First-principles data

crystal, theory, remark, n(1550 nm)
amorphous Ge36Sb32S32, r2SCAN with HSE06's shift, a learned potential made the glass, 4.180
melt-quenched amorphous Ge₀.₃₅As₀.₂₆Se₀.₃₉, r2SCAN with HSE06's shift, a learned potential made the glass, 3.436
melt-quenched amorphous Ge₀.₀₈Sb₀.₂₇Te₀.₀₈Se₀.₅₇, r2SCAN with HSE06's shift, a learned potential made the glass, 3.137
amorphous Si37Te39Se24, r2SCAN with HSE06's shift, a learned potential made the glass, 2.654
melt-quenched amorphous In₀.₁₈Ge₀.₂₅Te₀.₅₇, r2SCAN with HSE06's shift, a learned potential made the glass, 4.103
melt-quenched amorphous Ga₀.₀₉Ge₀.₀₅Sb₀.₂₇Te₀.₅₉, r2SCAN with HSE06's shift, a learned potential made the glass, 4.528
melt-quenched amorphous Ge₀.₃₃Sb₀.₂₆Te₀.₃S₀.₁₁, r2SCAN with HSE06's shift, a learned potential made the glass, 4.971
melt-quenched amorphous Ge₀.₃₁Sb₀.₂₇Te₀.₂₅S₀.₁₇, r2SCAN with HSE06's shift, a learned potential made the glass, 4.690
melt-quenched amorphous Ge₀.₂₅As₀.₂₇Te₀.₄₈, r2SCAN with HSE06's shift, a learned potential made the glass, 4.215
melt-quenched amorphous Ge₀.₂Sb₀.₁₁Te₀.₆₉, r2SCAN with HSE06's shift, a learned potential made the glass, 4.677
melt-quenched amorphous Ge₀.₃₄As₀.₃₅S₀.₃₁, r2SCAN with HSE06's shift, a learned potential made the glass, 3.522
melt-quenched amorphous Se₀.₆Ge₀.₄, r2SCAN with HSE06's shift, a learned potential made the glass, 2.819
melt-quenched amorphous Ge₀.₂Si₀.₂₈Sb₀.₁₈Se₀.₃₄, r2SCAN with HSE06's shift, a learned potential made the glass, 3.954
melt-quenched amorphous Ge₀.₄₉Te₀.₂₈Se₀.₂₃, r2SCAN with HSE06's shift, a learned potential made the glass, 4.347
melt-quenched amorphous Ge₀.₂₉Te₀.₆₁Se₀.₁, r2SCAN with HSE06's shift, a learned potential made the glass, 3.989
melt-quenched amorphous As₀.₁₇Sb₀.₂₃P₀.₀₉Se₀.₅₁, r2SCAN with HSE06's shift, a learned potential made the glass, 3.330
melt-quenched amorphous Ge₀.₂₇Sb₀.₁Te₀.₂₉Se₀.₃₄, r2SCAN with HSE06's shift, a learned potential made the glass, 3.443
amorphous Sb13Te49Se38, r2SCAN with HSE06's shift, a learned potential made the glass, 4.328
amorphous Sb30As18Ge7Se45, r2SCAN with HSE06's shift, a learned potential made the glass, 3.533
melt-quenched amorphous Ge₀.₂₈As₀.₂₅Se₀.₂₆S₀.₂₁, r2SCAN with HSE06's shift, a learned potential made the glass, 2.935
melt-quenched amorphous Sb₀.₃₃Te₀.₃₅Se₀.₃₂, r2SCAN with HSE06's shift, a learned potential made the glass, 4.393
melt-quenched amorphous Si₀.₀₈Te₀.₁₄Se₀.₇₈, r2SCAN with HSE06's shift, a learned potential made the glass, 2.816
melt-quenched amorphous Ge₀.₃₂Si₀.₃₃S₀.₃₅, r2SCAN with HSE06's shift, a learned potential made the glass, 3.203
melt-quenched amorphous Ge₀.₂₅Sb₀.₄₃Te₀.₃₂, r2SCAN with HSE06's shift, a learned potential made the glass, 5.680